Simulation summary

Formula & Symmetry & Case & Theory & Calculated band gap [eV] \\
\hline
NaLi2TaSSe3 & Cm & - & sX-LDA & 3.12 \\
InAlB2P4 & Pmm2 & at 2.5 GPa & evGW0@PBEsol & 0.91 \\